Computed values

Within r2SCAN meta-GGA, SrGaIrO5 (C2/c) (remark: elastically unstable) is found to have a ρ of 6.85 g/cm^3. Within r2SCAN+rVV10, Ba3PN (P63/mmc) (remark: elastically unstable) is found to have a ρ of 5.25 g/cm^3. WMo2Te4Se2 (P3m1) was studied in r2SCAN+rVV10, where its ρ equals 7.82 g/cm^3. In2Sn4Bi (Cmmm) was studied in r2SCAN meta-GGA, where its ρ equals 7.61 g/cm^3. Within r2SCAN+rVV10, LaBiOS2 (P4/nmm) is found to have a ρ of 6.26 g/cm^3. Pd5In2Bi (I4/mmm) was studied in r2SCAN meta-GGA, where its ρ equals 11.5 g/cm^3. Within r2SCAN meta-GGA, ZrTiBi (P4/nmm) is found to have a ρ of 8.85 g/cm^3. Within r2SCAN meta-GGA, La2Pt4Ge3As (P-4m2) is found to have a ρ of 11.4 g/cm^3. Within r2SCAN+U+rVV10, CsTlMn2Cl6 (C2/c) (remark: elastically unstable) is found to have a ρ of 3.60 g/cm^3. SrAs2O4 (C2/m) was studied in r2SCAN+rVV10, where its ρ equals 4.20 g/cm^3. Within r2SCAN meta-GGA, ordered MgZr1.5Ti0.5C (P3m1) is found to have a ρ of 4.49 g/cm^3. Within r2SCAN+rVV10, ordered BiSI0.5Cl0.5 (Pmm2) is found to have a ρ of 5.69 g/cm^3.